When Ca$_2$MoCuN$_2$ [Pmmm] is calculated with DFT-r2SCAN (remark: doubtful: two programs disagree under PBEsol), the density of states within about 0.2 eV of the Fermi level is 0.449 states/eV per atom and the largest spin moment on one atom is 1.205 μB. When WFe$_2$Ni [P4/mmm] (at a pressure of 7.5 GPa) is calculated with DFT-r2SCAN (remark: doubtful: two programs disagree under PBEsol), the density of states within about 0.2 eV of the Fermi level is 0.473 states/eV per atom. We ran DFT-PBEsol on TiPdCuAu [I$\bar{4}$m2] and found that its density of states within about 0.2 eV of the Fermi level is 0.795 states/eV per atom, its mean Fermi velocity is 2.147 10⁵ m/s, its spin polarisation near the Fermi level is 26.85 %, its shear modulus (Hill average) is 52.33 GPa, its Young's modulus (Hill average) is 143.3 GPa and its elastic constant C11 is 226.8 GPa. When Ga$_2$AlP$_2$As [P$\bar{3}$m1] is calculated with DFT-PBEsol, the density of states within about 0.2 eV of the Fermi level is 0.425 states/eV per atom, the shear modulus (Hill average) is 37.77 GPa, the Young's modulus (Hill average) is 100.0 GPa, the elastic constant C11 is 149.2 GPa, the elastic constant C12 is 64.29 GPa and the elastic constant C13 is 71.92 GPa. When Ti$_2$CuGe [P4/mmm] is calculated with DFT-r2SCAN, the density of states within about 0.2 eV of the Fermi level is 0.914 states/eV per atom and the mean Fermi velocity is 2.654 10⁵ m/s. When CaNiC$_2$ [Amm2] is calculated with vdW-DF3-opt1, the density of states within about 0.2 eV of the Fermi level is 0.162 states/eV per atom and the mean Fermi velocity is 2.037 10⁵ m/s. When Cu$_2$P [Fm$\bar{3}$m] is calculated with DFT-PBEsol, the density of states within about 0.2 eV of the Fermi level is 0.382 states/eV per atom, the mean Fermi velocity is 7.924 10⁵ m/s, the shear modulus (Hill average) is 52.42 GPa, the Young's modulus (Hill average) is 139.8 GPa, the elastic constant C11 is 195.0 GPa and the elastic constant C12 is 112.8 GPa. When YIr$_2$Ga$_2$ [I4/mmm] is calculated with DFT (LDA), the density of states within about 0.2 eV of the Fermi level is 0.472 states/eV per atom. We ran DFT-PBEsol on Ra2Fe4AsP3 [Amm2] and found that its density of states within about 0.2 eV of the Fermi level is 0.532 states/eV per atom. We ran vdW-DF-cx on Rh$_3$Cd$_2$Sb [P$\bar{3}$m1] and found that its density of states within about 0.2 eV of the Fermi level is 0.673 states/eV per atom. We ran DFT-PBEsol on Zn$_7$P [Fm$\bar{3}$m] (using the Cu$_7$P cell parameters) and found that its density of states within about 0.2 eV of the Fermi level is 0.260 states/eV per atom. When TiNi$_2$ [Fd$\bar{3}$m] (-0.8% axial strain in the [001] direction) is calculated with WC, the density of states within about 0.2 eV of the Fermi level is 1.334 states/eV per atom. When Ag4OBrI [I4mm, No. 107] (lattice parameters set to Na4OBrI values) is calculated with DFT-PBEsol, the density of states within about 0.2 eV of the Fermi level is 0.270 states/eV per atom. We ran HSEsol on Y$_3$C$_2$ [R$\bar{3}$m] and found that its density of states within about 0.2 eV of the Fermi level is 0.213 states/eV per atom. We ran DFT-PBEsol on alpha-Ta$_2$C and found that its density of states within about 0.2 eV of the Fermi level is 0.241 states/eV per atom. We ran optB88-vdW on CaAgIn$_2$ [R3m] and found that its density of states within about 0.2 eV of the Fermi level is 0.416 states/eV per atom and its mean Fermi velocity is 7.206 10⁵ m/s.